## MnF₄ (space group P-42₁m, no. 113)
r2SCAN+U results
total magnetic moment per atom: 0.00 μ_B/atom

## Sr₂HgF₆ (space group P-62m, no. 189)
r2SCAN+rVV10 results
total magnetic moment per atom: 0.00 μ_B/atom

## K3TaS4 (space group Pnma)
r2SCAN+rVV10 results
total magnetic moment per atom: 0.00 μ_B/atom

## CsAg₂TaTe₄ (space group P2, no. 3)
DFT-r2SCAN results
total magnetic moment per atom: 0.00 μ_B/atom

## Ca₃NiTcO₆ (space group R-3c, no. 167)
DFT-r2SCAN results
remark: the magnetic order is undecided
total magnetic moment per atom: 0.09 μ_B/atom

## CsBSe₃ (space group P2₁/c, no. 14)
DFT-PBE results
total magnetic moment per atom: 0.00 μ_B/atom

## MnFe₂VO₆ (space group R3, no. 146)
DFT-r2SCAN results
total magnetic moment per atom: 0.10 μ_B/atom

## C₃H₇O₃Br (space group P1, no. 1)
r2SCAN+rVV10 results
total magnetic moment per atom: 0.00 μ_B/atom